[DD-r²SCANH] CaMg2(CO3)3 (Cc): theoretical band gap = 9.69 eV